First-principles data

According to r2SCAN meta-GGA, Y5Pt2O12 (C2/m) has an E_f of -2.80 eV per atom.